Rh3Co2Ca2B4 in Fmmm, no. 69 / DFT (r2SCAN) / Co 3d PDOS per atom integrated over occupied states: 7.9 / centre of gravity of the occupied Co 3d states with respect to the Fermi energy: -2.19 eV / Rh 4d PDOS per atom integrated over occupied states: 8.3 / centre of gravity of the occupied Rh 4d states with respect to the Fermi energy: -2.92 eV / B 2p PDOS per atom integrated over occupied states: 2.6 / centre of gravity of the occupied B 2p states with respect to the Fermi energy: -3.60 eV
VSn2BaF8 in P-1, no. 2 / r2SCAN+U / mean Bader charge on barium atoms: 1.75 e / mean Bader charge on tin atoms: 1.57 e / mean Bader charge on vanadium atoms: 1.63 e / mean Bader charge on fluorine atoms: -0.81 e
AlAu2Cu4 in Cmmm, no. 65 / DFT (r2SCAN) / Cu 3d PDOS per atom integrated over occupied states: 9.8 / centre of gravity of the occupied Cu 3d states with respect to the Fermi energy: -3.07 eV / Au 5d PDOS per atom integrated over occupied states: 9.7 / centre of gravity of the occupied Au 5d states with respect to the Fermi energy: -5.12 eV / Al 3p PDOS per atom integrated over occupied states: 2.7 / centre of gravity of the occupied Al 3p states with respect to the Fermi energy: -4.52 eV
Pa4BaO10 in I4/mmm, no. 139 / DFT (r2SCAN) / nearest-neighbour Pa–O distance: 2.21 Å / nearest-neighbour Ba–O distance: 2.69 Å